Calculated properties

Calculations on PtPdSe4 (space group P21/c) (+3% biaxial strain in the (001) plane, other dimensions held) with rev-vdW-DF2 yield a theoretical band gap of 0.0 eV.